DFT results

With r2SCAN0, we obtain for a neutral V_O center (site 2 of 6) in cadmium tin oxide (CdSnO₂) in Pm (24-atom host supercell) a calculated maximum gap around the Fermi energy of 1.625 eV and a calculated electronic gap between occupied and empty levels of 1.625 eV.
Calculations on a neutral Ge_Si center in ordered Sn₀.₃₇₅Si₀.₁₂₅Ge₀.₅ in Amm2 (32-atom host supercell) with r2SCAN+D3(BJ) yield an electronic DOS in a window of about ±0.4 eV centered on the Fermi energy of 0.069 states/eV per atom.
With HSE06, we obtain for zirconium nickel germanide (ZrNi₂Ge₃) in I4/mmm an electronic DOS in a window of about ±0.4 eV centered on the Fermi energy of 0.293 states/eV per atom.
Calculations on a neutral Ba_U center in barium calcium uranium oxide (Ba₂CaUO₆) in P2₁/c (40-atom host supercell) with DD-r2SCANH yield a calculated electronic gap between occupied and empty levels of 1.666 eV, a net spin magnetic moment per cell of 4 μ_B and a largest single-site spin moment (m_max) of 0.616 μ_B.
Calculations on a (010) film of TaRu (about 10 Å thick, with Cu for the outermost Ru) with HSE06 yield an E_vac − EF of 4.62 eV.
Calculations on GaAlCaBa₂P₄ in Cm with r²SCAN yield an enthalpy of mixing ΔH_mix from the C2/m end members Ba₂CaAl₂P₄ and Ba₂CaGa₂P₄ of 1.033 meV per atom.
Calculations on a Si_Ge center in iron gallium germanide (FeGaGe) in Fddd (sublattice concentration 1/12) with HSE06 yield an electronic DOS in a window of about ±0.4 eV centered on the Fermi energy of 0.280 states/eV per atom, a spin polarization P close to the Fermi level of 3.25 %, a net spin magnetic moment per cell of 20.48 μ_B and a largest single-site spin moment (m_max) of 2.218 μ_B.
Calculations on rhodium silicide (Rh₃Si) in I4/mcm with MS1 (remark: doubtful: it includes the strain energy of another functional's geometry) yield a heat of formation of -0.50 eV atom⁻¹.
With DD-r2SCANH, we obtain for a Sn_Mg center (site 2 of 3) in beta-Mg₂SiO₄ (sublattice concentration 1/16) a calculated maximum gap around the Fermi energy of 5.542 eV and a calculated electronic gap between occupied and empty levels of 5.542 eV. In the lab, undoped Mg2SiO4 (forsterite, Pnma) shows a band gap of 8.8 eV (298 K, approximate value).
Calculations on Li substituting for Ag (site 3 of 3) in Ag5Cu2 in I4/mmm (1 in 25) with r2SCAN+D4 (remark: doubtful: it includes the strain energy of another functional's geometry) yield a ΔE_sub of -0.38 eV.
With PBEsol, we obtain for a neutral Sc_Rh center (site 1 of 3) in lanthanum scandium rhodium phosphide (La₂ScRh₄P₃) in P4̄m2 (30-atom host supercell) an electronic DOS in a window of about ±0.4 eV centered on the Fermi energy of 0.549 states/eV per atom.
Calculations on an As_S center (next to 1 Hg and 3 Zn) in Zn₂HgS₂Te in P3m1 (sublattice concentration 1/8) with r²SCAN yield a unit cell dimension a of 4.084 angstrom, a lattice parameter c of 10.26 angstrom, an average bond length at the dopant site (4 nearest neighbors) of 2.444 angstrom and a ΔV_atom/V_atom of 0.288 %.